crystal	case	method	remark	result
CH3C(O)CC(CH2)O adsorbed on the Mo (110) facet	-	optB88-vdW//rev-vdW-DF2	the same calculation in rev-vdW-DF2 missed its lab check	ΔE_f (vs. CH4(g), H2O(g), H2(g)) 2.81 eV
formation of [Al(C3H2O4)(H2O)4]⁺ from [Al(H2O)6]³⁺ and C3H2O4²⁻ in aqueous solution with release of 2 H2O	ligand, in any protonation state: malonate	PBE0-D3(BJ)/SMD//B3LYP-D4 with 12 explicit outer waters	the same calculation in ωB97M-V/SMD missed its lab check; the method's mean absolute error on like measurements is 2.2 log units	log stability constant (log₁₀ K) at 25 °C 12.9